Calculated properties

[GGA-PBEsol] AuSn in P4/mmm, #123: N(E) within ~0.2 eV of E_F = 0.430 states/eV per atom, Fermi velocity averaged over the Fermi surface = 12.03 10⁵ m/s
[GGA-PBEsol] ZnZrPd2 in P63/mmc, on the lattice of MgZrPd2: N(E) within ~0.2 eV of E_F = 0.595 states/eV per atom, polycrystalline shear modulus in the Voigt-Reuss-Hill approximation = 39.45 GPa, Hill-averaged Young's modulus = 106.7 GPa, C11 = 177.2 GPa, C12 = 91.76 GPa, C13 = 82.11 GPa
[AM05] Ti2ZnGa in P4/mmm, #123, (001)-plane biaxial strain: +3.6%: N(E) within ~0.2 eV of E_F = 0.868 states/eV per atom, Fermi velocity averaged over the Fermi surface = 2.489 10⁵ m/s, E_strain = 12.51 meV/atom, mean in-plane stress σ_∥ (positive = tensile) = 3.759 GPa
[r²SCAN] BaSbAs2 in C2/m, #12, under an applied pressure of 4 GPa: N(E) within ~0.2 eV of E_F = 0.088 states/eV per atom
[r²SCAN] RhPdNi2Sn2 in P4mm, #99: N(E) within ~0.2 eV of E_F = 0.452 states/eV per atom
[PBEsol+SOC] VRu3 in Pm-3m, #221: N(E) within ~0.2 eV of E_F = 1.159 states/eV per atom, Fermi velocity averaged over the Fermi surface = 4.409 10⁵ m/s, polycrystalline shear modulus in the Voigt-Reuss-Hill approximation = 154.0 GPa, Hill-averaged Young's modulus = 395.7 GPa, C11 = 445.9 GPa, C12 = 235.9 GPa
[vdW-DF] Sb3Se4 in R-3m, #166, uniaxially strained by -2.4% along [11-20]: N(E) within ~0.2 eV of E_F = 0.378 states/eV per atom, uniaxial stress (tension positive) = 0.283 GPa
[r²SCAN] C40 TiSi2, under an applied pressure of 3 GPa: N(E) within ~0.2 eV of E_F = 0.362 states/eV per atom